Nb6Tc7Al(11-20) surface in R-3
functional: r²SCAN
surface energy σ: 2.9 J/m^2

TlLa2O2 in I4/mmm
functional: GGA-PBEsol
shear modulus G: 28 GPa
elastic modulus: 73 GPa